SiS2 (P-4m2) / r²SCAN+rVV10 / shear elastic modulus 21 GPa / E 53 GPa
NaSrTiReO6 (P4mm) / DFT-r2SCAN / shear elastic modulus 91 GPa / E 232 GPa